NbSi4C5 (P3m1), Bi substituting for Nb, 1 in 7 / AM05 / mean density of states in a window of roughly ±0.4 eV centred on EF: 0.201 states/eV per atom